Simulation summary

crystal; space group; system; method; ionization energy [eV]
O1 Pb1; -; 2D sheet; LAK; 4.8
GaAlSb2; P3m1; (11-20) surface, 4.3 Å film; HSE06@PBE; 5.5